With r²SCAN, we obtain for Al3Sc5Ti (P63/mcm) a states at the Fermi level of 0.85 per eV per atom.
Calculations on C12H34N2Nd2O26P4 (P-1) with r2SCAN+rVV10 yield an electrons per atom (filled shells, N 2p) of 3.1, a band centre from the valence band top (filled shells, N 2p) of -6.49 eV, an electrons per atom (filled shells, H 1s) of 0.5, a band centre from the valence band top (filled shells, H 1s) of -5.67 eV, an electrons per atom (filled shells, Nd 5d) of 1.1 and a band centre from the valence band top (filled shells, Nd 5d) of -3.71 eV.